Calculated properties

DD-RSH-CAM gives MgNiF$_6$ in R-3 a calculated VBM–CBM gap of 7.62 eV.